shorted capacitor of monoclinic (P21/c) HfO2 (001) between RuAl(110) electrodes, 8 cation planes thick, clamped to the polar phase's lattice, twofold axis a along the polar phase's long axis, CsCl-type RuAl strained to fit the film, abrupt single-domain model by r2SCAN+rVV10 (remark: not checked against measurements) -> second in-plane principal strain ε_2 of the electrode lattice-matched to the film (tension positive) 1.1 %, maximum in-plane principal strain applied to the electrode to match the film (positive for tension) 3.0 %